DFT results

| Formula | System | Theory | Remark | Stable charge state at the VBM of Al<sub>0.25</sub>Ga<sub>0.75</sub>N [e] | Favored charge state under n-type-limit conditions, E<sub>F</sub> = E<sub>C</sub> of Al<sub>0.25</sub>Ga<sub>0.75</sub>N [e] |
|---|---|---|---|---|---|
| P_Si substituent at a Si dangling-bond site with three N back-bonds near the Si<sub>3</sub>N<sub>4</sub>/polar-Al<sub>0.25</sub>Ga<sub>0.75</sub>N interfaces | 1.0 Å into the amorphous Si3N4 from interface 2, the N face, (000-1), of Al0.25Ga0.75N against Si3N4 | TASK | one site in one model; shallow levels aren't counted; the defect moves or rebonds away from this site | 2 | -2 |
| N_O substitutional defect near the Al<sub>2</sub>O<sub>3</sub>/Al<sub>0.25</sub>Ga<sub>0.75</sub>N(0001) interface | 4.7 Å into the amorphous Al2O3 from interface 1, the Ga face, (0001), of Al0.25Ga0.75N against Al2O3, at a site bonded to 3 Al | DFT (r2SCAN) | one site in one model; shallow levels aren't counted; includes a wider rearrangement of the stack | 2 | -1 |